First-principles data

According to r2SCAN, Hf3Se (Cmcm, no. 63) has a real relative permittivity (n² − k²) at 633 nm of 4.2 and an ε_2 at 633 nm of 27.
According to r2SCAN, Y3MgCu3 (Cmcm, no. 63) has a real relative permittivity (n² − k²) at 633 nm of -12 and an ε_2 at 633 nm of 12.
According to r2SCAN, NbPd6Ag5 (Cmmm, no. 65) has a real relative permittivity (n² − k²) at 633 nm of -4.6 and an ε_2 at 633 nm of 36.
At the r2SCAN level, TiCu2Zn (F-43m, no. 216) shows a real relative permittivity (n² − k²) at 633 nm of 1.8 and an ε_2 at 633 nm of 14.
According to r2SCAN, Re6IrPd (P-6m2) has a real relative permittivity (n² − k²) at 633 nm of 12 and an ε_2 at 633 nm of 28.
At the r2SCAN level, BaCa2LaAu4 (R-3m, no. 166) shows a real relative permittivity (n² − k²) at 633 nm of -8.9 and an ε_2 at 633 nm of 7.4.
According to r2SCAN, Cu2Al (P-3m1) has a real relative permittivity (n² − k²) at 633 nm of -0.09 and an ε_2 at 633 nm of 9.0.
At the r2SCAN level, Zr2Pt9Sn (P4/mmm, no. 123) shows a real relative permittivity (n² − k²) at 633 nm of 16 and an ε_2 at 633 nm of 34.
At the r2SCAN level, LaNi2 (I4_1/amd, no. 141) shows a real relative permittivity (n² − k²) at 633 nm of 3.1 and an ε_2 at 633 nm of 29.
According to r2SCAN, Rh4Ir2Pt3 (C2/m, no. 12) has a real relative permittivity (n² − k²) at 633 nm of -32 and an ε_2 at 633 nm of 31.
At the r2SCAN level, Sr2Pd3AuSi4 (P-4m2) shows a real relative permittivity (n² − k²) at 633 nm of -7.3 and an ε_2 at 633 nm of 10.
At the r2SCAN level, LaNi3B (Imma, no. 74) shows a real relative permittivity (n² − k²) at 633 nm of -6.6 and an ε_2 at 633 nm of 24.
At the r2SCAN level, W2RhPt (Cmmm) shows a real relative permittivity (n² − k²) at 633 nm of 0.95 and an ε_2 at 633 nm of 36.
According to r2SCAN, Zr4CON2 (P2/m, no. 10) has a real relative permittivity (n² − k²) at 633 nm of -12 and an ε_2 at 633 nm of 9.3.
According to r2SCAN, NiAu3Zn (Cmcm, no. 63) has a real relative permittivity (n² − k²) at 633 nm of -6.3 and an ε_2 at 633 nm of 17.
At the r2SCAN level, Ta7Fe3B8 (P6/mmm, no. 191) shows a real relative permittivity (n² − k²) at 633 nm of 2.0 and an ε_2 at 633 nm of 21.